First-principles data

Calculations on Mg3ZrCu4 [Im-3m] with LDA yield a density of states within about 0.2 eV of the Fermi level of 0.855 states/eV per atom. Calculations on Mg4LaAl3 [P4/mmm] with HSE06 yield a density of states within about 0.2 eV of the Fermi level of 0.334 states/eV per atom. Calculations on TiNiSb [P4/nmm] with HSE06 yield a density of states within about 0.2 eV of the Fermi level of 0.395 states/eV per atom, a shear modulus (Hill average) of 45.06 GPa, a Young's modulus (Hill average) of 121.9 GPa, an elastic constant C11 of 191.2 GPa, an elastic constant C12 of 82.82 GPa and an elastic constant C13 of 120.2 GPa. With r²SCAN+SOC, we obtain for PtAu5 [C2/m] (at 8 GPa) a density of states within about 0.2 eV of the Fermi level of 0.347 states/eV per atom. Calculations on In4BiSb3 [I4mm] (at 1.5 GPa) with HSE06 yield a density of states within about 0.2 eV of the Fermi level of 0.203 states/eV per atom. With HSE06, we obtain for Al3Co2 [P-3m1] a density of states within about 0.2 eV of the Fermi level of 0.557 states/eV per atom, a shear modulus (Hill average) of 83.86 GPa, a Young's modulus (Hill average) of 213.3 GPa, an elastic constant C11 of 267.5 GPa, an elastic constant C12 of 109.4 GPa and an elastic constant C13 of 84.73 GPa. With HISS, we obtain for Sn2GePb5 [Pm] a density of states within about 0.2 eV of the Fermi level of 0.121 states/eV per atom. With PBEsol, we obtain for TaAu5 [C2/m] a density of states within about 0.2 eV of the Fermi level of 0.449 states/eV per atom, a shear modulus (Hill average) of 39.04 GPa, a Young's modulus (Hill average) of 109.2 GPa, a Poisson's ratio (Hill average) of 0.398, a longitudinal speed of sound in a polycrystal of 3.496 km/s and a transverse speed of sound in a polycrystal of 1.439 km/s.